Task: estimate the transition-state theory on ωB97M-V//r²SCAN+rVV10 result for the reaction GeH4(g) + H* → GeH3* + H2(g) (exchange with a surface group; the molecule's Ge atom gives one of its own H atoms to the leaving group, and takes the surface's) at a surface Si atom on H-covered Si(001)-2×1, strained by −1.5% in its plane (2.29 nm² cell) (remark: not checked against measurements; a lower path may exist).
Answer: log10 of the rate in s⁻¹ per unoccupied site for gas-phase reactant at 1 Torr crossing the barrier at 400 °C -10.3, log10 of the rate in s⁻¹ per unoccupied site for gas-phase reactant at 1 Torr crossing the barrier at 600 °C -6.7, log10 of the rate in s⁻¹ per unoccupied site for gas-phase reactant at 1 Torr crossing the barrier at 800 °C -4.4, log10 of the rate in s⁻¹ per unoccupied site for gas-phase reactant at 1 Torr crossing the barrier at 1000 °C -2.8 and log10(k/s⁻¹) from the adsorbed state at 400 °C -2.9

Q: What does transition-state theory on r²SCAN+rVV10 give for the etch step (*O)3Si(CF3) + HCl(g) → (*O)2SiCl(CF3) + *OH (HCl breaking the Si-O back bond) on hydroxylated α-cristobalite SiO2(101) (4.9 OH/nm², single silanols) (1.63 nm² cell) (remark: this method missed its lab check on barriers)?
A: The log10 of the forward rate per vacant site (s⁻¹) from the gas at a reactant partial pressure of 1 Torr and 25 °C is -19.7, the log10 of the forward rate per vacant site (s⁻¹) from the gas at a reactant partial pressure of 1 Torr and 250 °C is -10.4, the log10 of the forward rate per vacant site (s⁻¹) from the gas at a reactant partial pressure of 1 Torr and 600 °C is -5.3, the log10(k/s⁻¹) for barrier crossing from the adsorbed state at 25 °C is -16.4, the log10(k/s⁻¹) for barrier crossing from the adsorbed state at 250 °C is -4.4 and the log10(k/s⁻¹) for barrier crossing from the adsorbed state at 600 °C is 1.9.

Task: estimate the transition-state theory on ωB97M-V//r²SCAN+rVV10 result for the reaction SiCl2(g) + H* → SiHCl2* (insertion in a surface bond) at a surface Ge atom next to Si on H-covered Si(001)-2×1 (2.36 nm² cell) (remark: not checked against measurements).
Answer: log10 of the rate in s⁻¹ per unoccupied site for gas-phase reactant at 1 Torr crossing the barrier at 400 °C -1.3, log10 of the rate in s⁻¹ per unoccupied site for gas-phase reactant at 1 Torr crossing the barrier at 600 °C -0.6, log10 of the rate in s⁻¹ per unoccupied site for gas-phase reactant at 1 Torr crossing the barrier at 800 °C -0.1, log10 of the rate in s⁻¹ per unoccupied site for gas-phase reactant at 1 Torr crossing the barrier at 1000 °C 0.3, log10(k/s⁻¹) from the adsorbed state at 400 °C 6.7 and log10(k/s⁻¹) from the adsorbed state at 600 °C 8.1

Task: estimate the transition-state theory on HSE06-D3(BJ)//r²SCAN+rVV10 with a CCSD(T) cluster correction result for the etch step (*N)2(*NH)GeF + HCl(g) → (*N)2GeClF···*NH2 (HCl adding across the Ge-N back bond (to *NH); Ge in place of the reacting Si atom) on β-Si3N4(0001) with NH2 and NH coverages of 6.0 and 6.0 nm⁻² (1.50 nm² cell) (remark: r2SCAN+rVV10 missed its lab check on barriers; a higher saddle may lie on the way).
Answer: log10 of the forward rate per vacant site (s⁻¹) from the gas at a reactant partial pressure of 1 Torr and 250 °C -1.9 and log10 of the forward rate per vacant site (s⁻¹) from the gas at a reactant partial pressure of 1 Torr and 600 °C -0.1

Q: What does transition-state theory on HSE06-D3(BJ)//r²SCAN+rVV10 give for the reaction H2O(g) → OH* + H* (dissociative adsorption) at the two atoms of one dimer (bare Ge and bare Ge) on clean Ge(001)-(2×1) surface (2.56 nm² cell) (remark: r2SCAN+rVV10 missed its lab check on barriers)?
A: The log10 of the rate in s⁻¹ per unoccupied site for gas-phase reactant at 1 Torr crossing the barrier at 300 °C is -0.6, the log10 of the rate in s⁻¹ per unoccupied site for gas-phase reactant at 1 Torr crossing the barrier at 400 °C is -0.2, the log10 of the rate in s⁻¹ per unoccupied site for gas-phase reactant at 1 Torr crossing the barrier at 500 °C is 0.2, the log10(k/s⁻¹) from the adsorbed state at 300 °C is 5.1, the log10(k/s⁻¹) from the adsorbed state at 400 °C is 6.1 and the log10(k/s⁻¹) from the adsorbed state at 500 °C is 6.9.